r2SCAN+rVV10 run on clean α-Al2O3(0001), etch step *AlF + HF(g) → *AlF-F + H (on 1 O) (HF splitting its H-F bond; once the site has reacted with 1 HF), 1.37 nm² cell (remark: not checked against measurements; a barrierless path may exist) finished: activation energy E_a, referenced to the adsorbed state = 0.53 eV, transition state energy with respect to the separated reactants = -0.21 eV, reverse activation barrier, E_a,rev = 0.24 eV
RPBE ΔSCF on r2SCAN+rVV10 geometries run on bare NiAl(110), surface Al atom (bonded to 6 Ni and 4 Al, and to Cl of the adsorbate; level with the adsorbate-free surface's top heavy atom) beside reacted SiMeCl3 (split into CH3Cl2Si (on Ni) and Cl (on Al and Ni)), coverage 1.08 per nm² (remark: its lab check passed, but had no case like this; other products may be lower) finished: XPS chemical shift of Al 2p3/2 from the substrate component = 0.48 eV